DFT results

* aluminum nitride, Pd_Al, charge -1, spin 1, about Cs symmetry, nucleus: N with 3 Al at 1.81 to 1.85 Å and 1 Pd at 2.14 Å, 2.14 Å from the atom with the most spin, mean of 2 alike: HSE principal ¹⁴N hyperfine value (smallest in size) 0.68 MHz, principal ¹⁴N hyperfine value (middle in size) 2.34 MHz, principal ¹⁴N hyperfine value (largest in size) 8.37 MHz, core-polarization part of the isotropic ¹⁴N hyperfine coupling -2.83 MHz